Q: What does r²SCAN+U give for a neutral O vacancy (VO) in K3NaNi4Si4O14 (#149) (O-rich)?
A: The E_f is 6.02 eV.

Task: estimate the r²SCAN+rVV10 result for a neutral Se vacancy (VSe) in 3R-indium monoselenide (Se-rich).
Answer: E_f 2.58 eV

Q: What does r²SCAN+rVV10 give for a neutral Ge vacancy (VGe) in CsCuZnAl4Ge4S12 (#82) (Ge-rich)?
A: The E_f is 1.99 eV.

Task: estimate the r2SCAN result for a neutral O vacancy (VO) in BeGaAlO4 (beryllium gallium aluminum oxide) (#62) (O-rich).
Answer: E_f 6.33 eV

Task: estimate the r²SCAN+U result for a neutral O vacancy (VO) in Sr2NiNbO6 (strontium nickel niobium oxide) (#87) (O-rich).
Answer: E_f 1.12 eV

Q: What does r²SCAN+rVV10 give for a neutral In vacancy (VIn) in In3Se4 (indium selenide) (#166) (In-rich)?
A: The E_f is 0.37 eV.

Q: What does r²SCAN+rVV10 give for a neutral Cl vacancy in Pr3NiCl3 (I4132) (Cl-rich)?
A: The E_f is 4.48 eV.

Q: What does r2SCAN give for a neutral O vacancy (VO) in Bi3PtGe2O11 (#7) (O-rich)?
A: The E_f is 0.56 eV.

Task: estimate the r2SCAN result for a neutral Se vacancy (VSe) in Cu2SiTe2Se (#36) (Se-rich).
Answer: E_f 1.77 eV

Task: estimate the r²SCAN+rVV10 result for a neutral Te vacancy (VTe) in LiIn4Al3As6Te2 (#115) (Te-rich).
Answer: E_f 3.12 eV

Task: estimate the r²SCAN+rVV10 result for a neutral Se vacancy in Ge4TeSe3 (R3m) (Se-rich).
Answer: E_f 1.88 eV

Task: estimate the r²SCAN+rVV10 result for a neutral Se vacancy (VSe) in Cs2PbSe2 (cesium lead selenide) (#14) (Se-rich).
Answer: E_f 2.12 eV

Q: What does r2SCAN give for a neutral Nb vacancy in Nb2OsB2 (P4/mnc) (Nb-rich)?
A: The E_f is 3.43 eV.

Task: estimate the r2SCAN result for a neutral In vacancy in Th3IrIn5 (P-62m) (In-rich).
Answer: E_f 1.43 eV

Q: What does r²SCAN+rVV10 give for a neutral Zn vacancy (VZn) in ZnSiSe2 (#62) (Zn-rich)?
A: The E_f is 2.30 eV.

Task: estimate the r2SCAN result for a neutral O vacancy (Vac(O)) in Lu3ThV4O12 (lutetium thorium vanadium oxide) (#6) (O-rich).
Answer: E_f 6.13 eV